First-principles data

compound	case	method	remark	oxygen-17 quadrupolar coupling C_Q [MHz]
InGaZnO4 in the amorphous state	O atom (bonded to 4 Zn at 1.94 to 2.11 Å), defect-free, melt-quenched sample 2	r²SCAN with semicore states	such values missed their lab check; a learned potential made the glass	1.67